First-principles data

According to hybrid DFT (HSE06), a silicon vacancy near the interface between SiO2 and Si0.75Ge0.25(110) strained to the Si lattice (2.9 Å into the Si0.75Ge0.25 from interface 1) (remark: one site in one model; includes a wider rearrangement of the stack; its rebonding leaves an atom further out short of a bond; this method missed its lab check) has a trap energy E_T − E_V for the 0/-2 transition, with respect to the Si0.75Ge0.25 valence band of 0.74 eV.